DFT results

crystal & case & theory & remark & result \\
\hline
a shorted capacitor of polar (Pca21) HfO2 (001) between Ti-ended TiN(111) electrodes & 8 cation planes thick, rock-salt TiN strained to fit the film, abrupt single-domain model, polarization counted from cubic fluorite, with 1/2 O removed for each outermost cation at its top interface, polarized away from the top interface & r2SCAN+rVV10 & the same calculation in HSE06 missed its lab check & conduction-band offset from the electrode Fermi level (P away from the interface) 1.25 eV; n-type Schottky barrier with polarisation pointing towards the interface 1.26 eV; p-type Schottky barrier with polarisation pointing away from the interface 3.72 eV; p-type Schottky barrier with polarisation pointing towards the interface 3.70 eV \\
6-cation-layer unsupported (101) slab of polar Pmn2_1 HfO2 & Miller indices referred to the 3.4 × 5.1 × 3.8 Å cell, 1 H2O per face per 26 Å² surface cell, face labels follow the polarization of the film as cut & PBEsol on r2SCAN+rVV10 geometries & the same calculation in r2SCAN+rVV10 missed its lab check; the film left that phase as it relaxed, and what it became depends on the search; rough, as the bare film leaves this phase & average adsorption energy E_ads per H2O molecule, referenced to the clean slab (negative if favourable) -1.608 eV \\
the reaction HCHO* → HCO* + H* on Mo(110) precovered with 2.9 (CH3)3CN per nm² & 1.75 nm² cell & optB88-vdW//rev-vdW-DF2 & not checked against measurements & ΔE_rxn (species adsorbed separately) -0.38 eV \\
amorphous oxide with a metal composition of In:Ga:Zn = 1:4:1 & O atom (bonded to 2 Ga and 1 Zn; 2.85 Å from the defect) at interstitial H (charge +1; as a hydroxyl; nearest metals Ga at 2.4 Å, Ga at 2.4 Å, Ga at 2.8 Å, Zn at 2.9 Å and Ga at 3.0 Å) & HSE06 on r2SCAN geometries & such values missed their lab check; a learned potential made the glass & ¹⁷O quadrupolar coupling constant C_Q 5.07 MHz \\
Zr monomer at an A step (square microfacet) on Rh(111) & - & transition-state theory on r2SCAN+rVV10 with PBEsol's prefactor & this method missed its lab check on barriers; the slab's magnetism may be an artefact & hop frequency per pathway for crossing the descending step at 25 °C 0.037 s⁻¹; hop frequency per pathway for crossing the descending step at 100 °C 21 s⁻¹; hop frequency per pathway for crossing the descending step at 250 °C 29000 s⁻¹; hop frequency per pathway for crossing the descending step at 400 °C 1.6e+06 s⁻¹ \\
polar orthorhombic (Pca21) HfO2 with Ba on 3.12% of the cation sites and Ta on 6.25% of the cation sites & stress-free, one quasi-random Hf29Ta2BaO64 cell & r2SCAN+rVV10 & not checked against measurements & unit-cell dimension a 5.249 Å; lattice constant b 5.038 Å; cell parameter c 5.064 Å \\
reactant complex of the gas-phase ligand exchange Mo((CH3)3CN)2(N(CH3)2)2 + Al(CH3)3 → Mo((CH3)3CN)2(N(CH3)2)(CH3) + Al(N(CH3)2)(CH3)2 & singlet state & ωB97M-V//ωB97X-D3(BJ) & not checked against measurements & ΔH_298 with respect to the isolated reactants -112.4 kJ mol⁻¹ \\
hydroxylated α-cristobalite SiO2(101) (single silanols, 4.9 OH/nm²) & C atom (in C2H6O2Sb; bonded to 3 H and C) of the adsorbed product of the step O-Sb(OEt)2* + H2O → O-Sb(OH)(OEt)* + EtOH (earlier: Sb(OEt)3 binds at O-H and loses OEt as EtOH), surface coverage 0.61 nm⁻² & r2SCAN ΔSCF on r2SCAN+rVV10 geometries & its lab check passed, but had no case like this; the product may have lower forms; less sure, as electrons probably drifted into a level that the hole pulls down & binding energy E_b of the carbon 1s level with respect to the vacuum level of the surface without adsorbates (calibrated to one measured line) 290.57 eV \\